{"formula": "cubic TaBiBa2O6", "case": "+1% uniaxial strain along [111]", "xc": "PBE", "remark": "doubtful", "hole effective mass (harmonic mean over directions) [m₀]": 0.374}